Compound; Space group; Functional; Remark; Maximum zone-center phonon frequency (no LO-TO splitting) [cm⁻¹]
Li2Ag3In3; Cm, #8; PET-OMAD-S (machine-learned potential); without LO-TO splitting; 339